DFT results

r2SCAN+U shifted to the HSE06 gap predicts that TaSnNiO6 (space group No. 102) has a long-wavelength refractive index of 2.61, an electronic dielectric constant of 6.82, a n(589 nm) of 2.45, a long-wavelength Δn of 0.430, a birefringence value (Δn) at λ = 589 nm of 0.588 and a direct absorption edge (α = 1 μm⁻¹) of 1.72 eV.